Simulation summary

We ran r²SCAN+rVV10 on KNaAl2Te2Se2 (C2/c, No. 15) and found that its total magnetic moment per atom is 0.0 μB per atom.

When CsTh2Te3 (P-3m1) is calculated with DFT-PBEsol, the total magnetic moment per atom is 0.0 μB per atom.

When CeMgSc4Nb6O24 (P-1) is calculated with DFT-r2SCAN, the total magnetic moment per atom is 0.0 μB per atom.

When TiNiZn2 (Fm-3m) is calculated with DFT-r2SCAN, the total magnetic moment per atom is 0.0 μB per atom.

When Mn2TiN3 (P4/mmm, No. 123) is calculated with DFT-r2SCAN, the total magnetic moment per atom is 0.0 μB per atom.

We ran DFT-r2SCAN on Rb2HfO3 (Cmcm) and found that its total magnetic moment per atom is 0.0 μB per atom.

When Nb2O5 (C2, No. 5) is calculated with DFT-r2SCAN, the total magnetic moment per atom is 0.0 μB per atom.

When Tl4Sr8PdNb10MoO40 (P4/m) is calculated with r²SCANh, the total magnetic moment per atom is 0.0 μB per atom.

We ran DFT-r2SCAN on NdCdAsO (R-3m) (remark: 4f moments left out) and found that its total magnetic moment per atom is 0.0 μB per atom.

We ran DFT-r2SCAN on WSiP3 (R3m) and found that its total magnetic moment per atom is 0.0 μB per atom.

When KSi2 (P-3m1, No. 164) is calculated with r²SCAN+rVV10, the total magnetic moment per atom is 0.0 μB per atom.

We ran DFT-r2SCAN on Ni4Pt4Cu3In4Sn4 (Amm2, No. 38) and found that its total magnetic moment per atom is 0.0 μB per atom.